Calculations on 1/2[111̄](112) slip in V (Im3̄m) with r2SCAN (remark: not checked against measurements) yield a greatest restoring stress (relaxed only along the normal) of 10.91 GPa.
With r2SCAN, we obtain for 1/6[112̄](111) slip in TiAl (P4/mmm) (3% compressive strain normal to the plane, including the work done against the constant normal stress) (remark: not checked against measurements) a greatest restoring stress (relaxed only along the normal) of 6.45 GPa.
With r2SCAN, we obtain for 1/6[1̄1̄2](111) slip in TiC (Fm3̄m) (remark: not checked against measurements) a greatest restoring stress (relaxed only along the normal) of 30.63 GPa and a fault energy after the whole slip (relaxed only along the normal) of 2936 mJ/m².
Calculations on slip by 1/2[1-11] on (110) in IrAl (Pm-3m) (under 3% compressive strain along the plane's normal, counting the work against that constant stress) with r2SCAN (remark: not checked against measurements) yield a greatest restoring stress (relaxed only along the normal) of 15.95 GPa and a fault energy after the whole slip (relaxed only along the normal) of 1886 mJ/m².
Calculations on slip by 1/2[1-11] on (110) in RuGa (Pm-3m) with r2SCAN (remark: not checked against measurements; this method probably overstates the magnetism) yield a greatest restoring stress (relaxed only along the normal) of 10.33 GPa.